| Crystal | Space group | Functional | Result |
|---|---|---|---|
| Li3Ce2PuS6 | C2/m | r²SCAN | electron effective mass m_n* (density of states) 11 m_0; effective density of states at the conduction band edge at room temperature 8.7e+20 per cm³; gap to the next-higher conduction band in the same spin channel 0.03 eV; energy of the opposite-spin conduction band minimum above the CBM 0.59 eV; effective mass of a hole (m*_h) 38 m_0; m_dh* 14 m_0 |
| MgCoF5 | C2/c | r2SCAN+U | electron effective mass m_n* (density of states) 21 m_0; effective density of states at the conduction band edge at room temperature 2.5e+21 per cm³; gap to the next-higher conduction band in the same spin channel 0.00 eV; effective mass of a hole (m*_h) 12 m_0; m_dh* 11 m_0; effective density of states in the valence band at room temperature 9.6e+20 per cm³ |
| Na6O(PO4)Cl | F-43m | r²SCAN | electron effective mass m_n* (density of states) 0.47 m_0; effective density of states at the conduction band edge at room temperature 8.1e+18 per cm³; energy separation between the two lowest conduction bands 2.94 eV; valence-band separation E_v1 − E_v2 0.00 eV |
| CuBSeS | Cc | r²SCAN | electron effective mass m_n* (density of states) 0.46 m_0; effective density of states at the conduction band edge at room temperature 7.8e+18 per cm³; energy separation between the two lowest conduction bands 1.11 eV; effective mass of a hole (m*_h) 0.49 m_0; m_dh* 0.66 m_0; effective density of states in the valence band at room temperature 1.3e+19 per cm³ |
| LiCa2CoN2 | P4_2/mnm | r²SCAN | electron effective mass m_n* (density of states) 4.6 m_0; effective density of states at the conduction band edge at room temperature 2.5e+20 per cm³; gap to the next-higher conduction band in the same spin channel 0.00 eV; energy of the opposite-spin conduction band minimum above the CBM 0.12 eV; effective mass of a hole (m*_h) 6.3 m_0; m_dh* 6.8 m_0 |
| CeHoH2I4 | P-6m2 | r2SCAN+rVV10 | electron effective mass m_n* (density of states) 16 m_0; effective density of states at the conduction band edge at room temperature 1.6e+21 per cm³; gap to the next-higher conduction band in the same spin channel 0.08 eV; energy of the opposite-spin conduction band minimum above the CBM 0.66 eV; effective mass of a hole (m*_h) 21 m_0; m_dh* 9.9 m_0 |
| CsRbNaAs | P63mc | r2SCAN+rVV10 | electron effective mass m_n* (density of states) 0.17 m_0; effective density of states at the conduction band edge at room temperature 1.8e+18 per cm³; energy separation between the two lowest conduction bands 1.67 eV; effective mass of a hole (m*_h) 3.9 m_0; m_dh* 14 m_0; effective density of states in the valence band at room temperature 1.3e+21 per cm³ |
| NaGdRe4O16·4H2O | P-4n2 | r²SCAN | electron effective mass m_n* (density of states) 16 m_0; effective density of states at the conduction band edge at room temperature 1.6e+21 per cm³; gap to the next-higher conduction band in the same spin channel 0.00 eV; energy of the opposite-spin conduction band minimum above the CBM 0.01 eV; effective mass of a hole (m*_h) 22 m_0; m_dh* 14 m_0 |
| (NH4)2InF5 | C2/c | r2SCAN+rVV10 | electron effective mass m_n* (density of states) 0.59 m_0; effective density of states at the conduction band edge at room temperature 1.1e+19 per cm³; energy separation between the two lowest conduction bands 2.25 eV; effective mass of a hole (m*_h) 6.3 m_0; m_dh* 5.2 m_0; effective density of states in the valence band at room temperature 2.9e+20 per cm³ |
| Rb2CuScBr6 | Fm-3m | r2SCAN+rVV10 | electron effective mass m_n* (density of states) 15 m_0; effective density of states at the conduction band edge at room temperature 1.5e+21 per cm³; energy separation between the two lowest conduction bands 0.00 eV; effective mass of a hole (m*_h) 1.6 m_0; m_dh* 10 m_0; effective density of states in the valence band at room temperature 8.2e+20 per cm³ |
| C15H9BrClN2O3Re | P-1 | r2SCAN+rVV10 | electron effective mass m_n* (density of states) 5.4 m_0; effective density of states at the conduction band edge at room temperature 3.1e+20 per cm³; energy separation between the two lowest conduction bands 0.02 eV; effective mass of a hole (m*_h) 31 m_0; m_dh* 14 m_0; effective density of states in the valence band at room temperature 1.3e+21 per cm³ |
| Sr2LaSbO6 | Fm-3m | r²SCAN | electron effective mass m_n* (density of states) 0.38 m_0; effective density of states at the conduction band edge at room temperature 6e+18 per cm³; energy separation between the two lowest conduction bands 0.94 eV; effective mass of a hole (m*_h) 2.3 m_0; m_dh* 7.2 m_0; effective density of states in the valence band at room temperature 4.8e+20 per cm³ |
| K2NHS2O7 | P2_1/c | r²SCAN | electron effective mass m_n* (density of states) 1.5 m_0; effective density of states at the conduction band edge at room temperature 4.7e+19 per cm³; energy separation between the two lowest conduction bands 0.00 eV; effective mass of a hole (m*_h) 14 m_0; m_dh* 12 m_0; effective density of states in the valence band at room temperature 1.1e+21 per cm³ |
| TbDy2YN4 | P2/m | r²SCAN | electron effective mass m_n* (density of states) 0.56 m_0; effective density of states at the conduction band edge at room temperature 1e+19 per cm³; energy separation between the two lowest conduction bands 0.00 eV; effective mass of a hole (m*_h) 0.50 m_0; m_dh* 1.2 m_0; effective density of states in the valence band at room temperature 3.2e+19 per cm³ |
| Ba3YAl2O8 | P2/c | r²SCAN | electron effective mass m_n* (density of states) 2.6 m_0; effective density of states at the conduction band edge at room temperature 1e+20 per cm³; gap to the next-higher conduction band in the same spin channel 0.13 eV; energy of the opposite-spin conduction band minimum above the CBM 3.35 eV; effective mass of a hole (m*_h) 4.1 m_0; m_dh* 6.5 m_0 |
| C14H32Br6P2Se | P-1 | r2SCAN+rVV10 | electron effective mass m_n* (density of states) 5.9 m_0; effective density of states at the conduction band edge at room temperature 3.6e+20 per cm³; energy separation between the two lowest conduction bands 0.00 eV; effective mass of a hole (m*_h) 27 m_0; m_dh* 12 m_0; effective density of states in the valence band at room temperature 1e+21 per cm³ |
| K2Rh2SnO6 | C2/m | r²SCAN | electron effective mass m_n* (density of states) 4.5 m_0; effective density of states at the conduction band edge at room temperature 2.4e+20 per cm³; energy separation between the two lowest conduction bands 0.47 eV; effective mass of a hole (m*_h) 12 m_0; m_dh* 24 m_0; effective density of states in the valence band at room temperature 2.9e+21 per cm³ |
| Ag3PO4 | I-42m | r²SCAN | electron effective mass m_n* (density of states) 0.40 m_0; effective density of states at the conduction band edge at room temperature 6.3e+18 per cm³; effective mass of a hole (m*_h) 1.7 m_0; m_dh* 4.4 m_0; effective density of states in the valence band at room temperature 2.3e+20 per cm³; valence-band separation E_v1 − E_v2 0.39 eV |
| KMnRuO6 | P312 | r²SCAN | electron effective mass m_n* (density of states) 10 m_0; effective density of states at the conduction band edge at room temperature 8.5e+20 per cm³; gap to the next-higher conduction band in the same spin channel 0.00 eV; effective mass of a hole (m*_h) 48 m_0; m_dh* 17 m_0; effective density of states in the valence band at room temperature 1.8e+21 per cm³ |
| LuFe2O4 | Pm | r2SCAN+U | electron effective mass m_n* (density of states) 10 m_0; effective density of states at the conduction band edge at room temperature 8.2e+20 per cm³; gap to the next-higher conduction band in the same spin channel 0.05 eV; effective mass of a hole (m*_h) 6.2 m_0; m_dh* 10 m_0; effective density of states in the valence band at room temperature 8e+20 per cm³ |
| BaSrOTe | Cmcm | r2SCAN+rVV10 | electron effective mass m_n* (density of states) 0.93 m_0; effective density of states at the conduction band edge at room temperature 2.3e+19 per cm³; energy separation between the two lowest conduction bands 0.00 eV; effective mass of a hole (m*_h) 0.53 m_0; m_dh* 0.81 m_0; effective density of states in the valence band at room temperature 1.8e+19 per cm³ |
| UV2O8 | Pnma | r²SCAN | electron effective mass m_n* (density of states) 12 m_0; effective density of states at the conduction band edge at room temperature 1e+21 per cm³; energy separation between the two lowest conduction bands 0.00 eV; effective mass of a hole (m*_h) 7.6 m_0; m_dh* 9.5 m_0; effective density of states in the valence band at room temperature 7.4e+20 per cm³ |
| Rb2MgBe2Se4 | C2/m | r²SCAN | electron effective mass m_n* (density of states) 0.60 m_0; effective density of states at the conduction band edge at room temperature 1.2e+19 per cm³; energy separation between the two lowest conduction bands 0.20 eV; effective mass of a hole (m*_h) 0.91 m_0; m_dh* 4.2 m_0; effective density of states in the valence band at room temperature 2.1e+20 per cm³ |
| NaLiCu2F8 | I422 | r²SCAN | electron effective mass m_n* (density of states) 13 m_0; effective density of states at the conduction band edge at room temperature 1.2e+21 per cm³; energy separation between the two lowest conduction bands 0.00 eV; effective mass of a hole (m*_h) 5.7 m_0; m_dh* 5.5 m_0; effective density of states in the valence band at room temperature 3.2e+20 per cm³ |